Ga₆AlN₃As₄ in R3m, No. 160, +2% biaxial strain parallel to (0001) / r2SCAN+D3(BJ) / mean atomic volume 17.9 Å^3/atom
Cd₆STe₅ in P-4m2, No. 115 / r2SCAN meta-GGA / formation enthalpy -0.59 eV atom⁻¹
tetragonal perovskite PbTiO₃, (001)-plane biaxial strain: +2%, cell clamped out of plane / DFT (PBE) / energy difference ΔE with respect to the unstrained lattice 7.698 meV/atom / mean in-plane stress (negative in compression) 4.534 GPa
CHfSiO₆ in P1, No. 1 / HSE06@PBE / calculated band gap Eg 6.79 eV
Se in C2/m, No. 12 / DFT (PBEsol) (remark: doubtful) / DOS near EF (about ±0.2 eV) 0.179 states/eV per atom
Ba₂MnB₆O₁₂ in R-3, No. 148 / r2SCAN meta-GGA / total magnetic moment per atom 0.24 μB/atom
SrAl₂ZrO₆ in Imm2, No. 44, at 3 gigapascals / HSE06@PBE / calculated band gap Eg 5.46 eV
ordered Li₂Ge₀.₅Si₀.₅Te₃ in Cm, No. 8 / DFT (PBE) / ρ_calc 4.012 g/cm3 / average nearest-neighbor distance 2.618 angstrom / lattice parameter a 7.764 angstrom / cell length b 13.38 angstrom / length of lattice vector c 7.122 angstrom / β (conventional cell) 90.33 °
In3B2As5 in R3m / DFT (PBEsol) / formation enthalpy 0.21 eV atom⁻¹
ordered VTa₀.₅Nb₀.₅C₂ in C2/m, No. 12 / DFT (PBEsol) / mean atomic volume 9.9 Å^3/atom
ordered In₀.₅Ga₀.₅P₀.₅As₀.₅ in P3m1, No. 156 / WC / mean atomic volume 24.2 Å^3/atom
TiW₃ in Ama2, No. 40 / PBE+SOC / calculated band gap Eg 0.00 eV